Calculated properties

formula; space group; functional; result
Tl4Ni7(PO4)6; Cm; r²SCAN+U; "elastic tensor component C11 188 GPa; elastic tensor component C12 69.4 GPa; elastic tensor component C13 59.0 GPa; elastic tensor component C22 171 GPa; elastic tensor component C23 61.2 GPa; elastic tensor component C33 165 GPa"
Y4GaSnN; Cmcm; DFT-r2SCAN; "elastic tensor component C11 163 GPa; elastic tensor component C12 38.7 GPa; elastic tensor component C13 42.5 GPa; elastic tensor component C22 140 GPa; elastic tensor component C23 38.1 GPa; elastic tensor component C33 164 GPa"
Ca5Co3Si4O16; P-1; r²SCAN+U; "elastic tensor component C24 1.5 GPa; elastic tensor component C25 -5.8 GPa; elastic tensor component C26 1.1 GPa; elastic tensor component C34 1.0 GPa; elastic tensor component C35 4.8 GPa; elastic tensor component C36 -2.0 GPa"
ZnCoFe4O8; F-43m; r²SCAN+U; "elastic tensor component C11 252 GPa; elastic tensor component C12 150 GPa; elastic tensor component C44 94.7 GPa"
C4H20B20Te4; P-1; r²SCAN+rVV10; "elastic tensor component C24 4.1 GPa; elastic tensor component C25 -1.5 GPa; elastic tensor component C26 -1.3 GPa; elastic tensor component C34 3.5 GPa; elastic tensor component C35 -2.5 GPa; elastic tensor component C36 -2.7 GPa"
La2ZnGa7; P-4m2; DFT-r2SCAN; "elastic tensor component C11 96.8 GPa; elastic tensor component C12 63.3 GPa; elastic tensor component C13 59.4 GPa; elastic tensor component C33 125 GPa; elastic tensor component C44 53.9 GPa; elastic tensor component C66 41.6 GPa"
Ba2Mg5Ag4; Fmmm; DFT-r2SCAN; "elastic tensor component C44 22.9 GPa; elastic tensor component C55 17.5 GPa; elastic tensor component C66 15.8 GPa"
C7H16NPSi; P21/m; r²SCAN+rVV10; elastic tensor component C46 -0.3 GPa
Zr5Ag; P4/mmm; DFT-r2SCAN; "elastic tensor component C11 153 GPa; elastic tensor component C12 48.6 GPa; elastic tensor component C13 82.7 GPa; elastic tensor component C33 126 GPa; elastic tensor component C44 60.6 GPa; elastic tensor component C66 25.8 GPa"
Cs2HfMo3O12; C2/c; DFT-r2SCAN; elastic tensor component C46 -2.7 GPa
MgCr2F12; P-1; r²SCAN+U+rVV10; "elastic tensor component C44 14.5 GPa; elastic tensor component C55 8.6 GPa; elastic tensor component C66 20.2 GPa; elastic tensor component C14 -4.3 GPa; elastic tensor component C15 2.2 GPa; elastic tensor component C16 -0.5 GPa"
TiRuRhIn; F-43m; DFT-r2SCAN; "elastic tensor component C11 330 GPa; elastic tensor component C12 145 GPa; elastic tensor component C44 103 GPa"
CdI2-type PtO2; -; r²SCAN+rVV10; "elastic tensor component C11 422 GPa; elastic tensor component C12 110 GPa; elastic tensor component C13 41.7 GPa; elastic tensor component C33 57.2 GPa; elastic tensor component C44 29.7 GPa; elastic tensor component C14 -20.0 GPa"
Ga8As7P; F-43m; DFT-r2SCAN; "elastic tensor component C11 120 GPa; elastic tensor component C12 51.2 GPa; elastic tensor component C44 61.8 GPa"
SrCrF4; C2/c; r²SCAN+U; "elastic tensor component C11 145 GPa; elastic tensor component C12 31.5 GPa; elastic tensor component C13 36.5 GPa; elastic tensor component C22 82.7 GPa; elastic tensor component C23 39.4 GPa; elastic tensor component C33 70.5 GPa"
BaFeCr2O8; P-1; r²SCAN+U; "elastic tensor component C45 1.3 GPa; elastic tensor component C46 1.1 GPa; elastic tensor component C56 9.8 GPa"
FePd6Te; P4/mmm; DFT-r2SCAN; "elastic tensor component C11 200 GPa; elastic tensor component C12 141 GPa; elastic tensor component C13 142 GPa; elastic tensor component C33 185 GPa; elastic tensor component C44 48.4 GPa; elastic tensor component C66 64.2 GPa"
TbOsGa3; Pm-3m; DFT-r2SCAN; "elastic tensor component C11 200 GPa; elastic tensor component C12 99.3 GPa; elastic tensor component C44 89.1 GPa"
HfZrO4; P-1; DFT-r2SCAN; "elastic tensor component C24 -3.0 GPa; elastic tensor component C25 7.4 GPa; elastic tensor component C26 0.1 GPa; elastic tensor component C34 -1.2 GPa; elastic tensor component C35 -8.4 GPa; elastic tensor component C36 -4.9 GPa"
V2O5; P-1; DFT-r2SCAN; "elastic tensor component C44 18.1 GPa; elastic tensor component C55 17.2 GPa; elastic tensor component C66 27.4 GPa; elastic tensor component C14 -4.2 GPa; elastic tensor component C15 6.1 GPa; elastic tensor component C16 -13.4 GPa"
VMn2Ru3; P4/mmm; DFT-r2SCAN; "elastic tensor component C11 369 GPa; elastic tensor component C12 170 GPa; elastic tensor component C13 149 GPa; elastic tensor component C33 314 GPa; elastic tensor component C44 121 GPa; elastic tensor component C66 138 GPa"
Ni5Sn; Cmmm; DFT-r2SCAN; "elastic tensor component C11 265 GPa; elastic tensor component C12 153 GPa; elastic tensor component C13 150 GPa; elastic tensor component C22 242 GPa; elastic tensor component C23 162 GPa; elastic tensor component C33 257 GPa"
C9H10N2S; P-1; r²SCAN+rVV10; "elastic tensor component C44 3.1 GPa; elastic tensor component C55 6.4 GPa; elastic tensor component C66 4.7 GPa; elastic tensor component C14 -0.3 GPa; elastic tensor component C15 -1.5 GPa; elastic tensor component C16 -3.2 GPa"
C3H8Cl5N2NaO2Os; P-1; r²SCAN+rVV10; "elastic tensor component C24 1.0 GPa; elastic tensor component C25 -1.3 GPa; elastic tensor component C26 -1.9 GPa; elastic tensor component C34 -0.1 GPa; elastic tensor component C35 -6.1 GPa; elastic tensor component C36 -1.1 GPa"